Compound & Theory & Remark & Result \\
\hline
β-Ga2O3(100) covered by NbPd3 & r²SCAN & - & γ_int 0.42 J m-2 \\
cubic LaSe(100) on fluorite-type NiSi2(110) & r2SCAN+rVV10 & - & work of interfacial separation 1.77 J m-2; minimum distance across the interface d_min 2.81 Å; ΔΦ (film relative to the substrate) -2.41 eV \\
cubic HfN(100) on tetragonal Ni2B(101) & r2SCAN+rVV10 & - & work of interfacial separation 3.69 J m-2; minimum distance across the interface d_min 1.99 Å; ΔΦ (film relative to the substrate) -2.78 eV \\
ZnO(10-10) covered by CuSe2 & r2SCAN with HSE06 band edges & this method failed its lab check & Ec − EF at the interface 0.65 eV; EF − Ev at the interface 1.85 eV \\
P-3m1 PtSe2(0001) on P63/mmc Ti2AlN(0001) & r2SCAN+rVV10 & - & work of interfacial separation 2.92 J m-2; minimum distance across the interface d_min 2.37 Å; ΔΦ (film relative to the substrate) 0.08 eV \\
W(110) bonded to baddeleyite-structured ZrO2(001) & r2SCAN+rVV10 & - & interlayer distance at the interface 1.42 Å \\
amorphous Mg0.5P0.5O1.07N0.46 on GaN & r2SCAN with hybrid band edges & a learned potential made the glass & VBM of the semiconductor relative to the insulator 0.432 eV \\
monoclinic Ga4GeO8(001) on tetragonal AlInAs2(100) [zincblende (110)] & r2SCAN+rVV10 & - & work of interfacial separation 1.29 J m-2; minimum distance across the interface d_min 1.74 Å; interfacial dipole 0.32 eV \\